Task: estimate the HSE06 hybrid DFT result for CsLi2TaSi4O12 in C2.
Answer: calculated smallest valence-to-conduction band separation at the same k-point 6.35 eV